Calculated properties

When Ru(acac)3 adsorbed on W(110), with half a layer of O in threefold hollows (2×1) (molecular adsorption, coverage 0.59 nm⁻²) is calculated with r2SCAN+rVV10 (remark: partly dissociated, with a bond stretched by over 18%), the shortest bond from adsorbate O to surface W is 2.14 Å, the shortest bond from adsorbate Ru to surface O is 2.13 Å, the largest change in Ru-O bond length on adsorption is 1.987 Å, the largest change in C-O bond length on adsorption is 0.041 Å and the largest change in C-C bond length on adsorption is -0.014 Å.